According to DFT-LDA, an orthorhombic ZrAgAl(110) slab in Cmcm (thickness t = 9.1 Å) (remark: doubtful: it includes the strain energy of another functional's geometry) has an E_surf of 2.03 J/m^2.
At the DFT (PBEsol) level, a tetragonal LaFeCN(100) slab in P4/nmm (thickness t = 3.6 Å) shows an E_surf of 1.84 J/m^2.
According to MS-B86bl, a tetragonal ordered Hf0.8Ti0.2N(110) slab in I4/m (thickness t = 14.9 Å) (remark: doubtful: it includes the strain energy of another functional's geometry) has an E_surf of 2.25 J/m^2.
At the PET-MAD-S 1.6 (machine-learned potential) level, the (001) surface of Sc2Ti2CBi2 in I4/mmm (22.3 Å film) shows an E_surf of 0.49 J/m^2.
According to DFT (PBEsol), a tetragonal Fe4CoPt2Ni(110) slab in P4mm (thickness t = 9.4 Å) has an E_surf of 2.55 J/m^2.
At the r2SCAN meta-GGA level, a cubic NbCoGe(110) slab in F-43m (thickness t = 18.0 Å) shows an E_surf of 2.66 J/m^2.
At the r2SCAN meta-GGA level, the (11-20) surface of Hf2AlN in R-3m (7.9 Å film) shows an E_surf of 2.04 J/m^2.
At the r2SCAN meta-GGA level, the (100) surface of Rh2Pt in I4/mmm (9.5 Å film) shows an E_surf of 2.47 J/m^2.
According to optB88-vdW, a monoclinic Ta2WGe3Si3(001) slab in C2 (thickness t = 13.2 Å) (remark: doubtful: it includes the strain energy of another functional's geometry) has an E_surf of 1.80 J/m^2.
According to r2SCAN meta-GGA, a monoclinic MnPt6Ni5(001) slab in P2/m (thickness t = 19.4 Å) (remark: doubtful: it includes the strain energy of another functional's geometry) has an E_surf of 1.69 J/m^2.
According to rev-vdW-DF2, an orthorhombic CaAg2SiSe4(100) slab in I222 (thickness t = 10.6 Å) (remark: doubtful: it includes the strain energy of another functional's geometry) has an E_surf of 0.38 J/m^2.
According to DFT (PBEsol), the (001) surface of Pd8CuSi2 in Immm (5.7 Å film) has an E_surf of 1.76 J/m^2.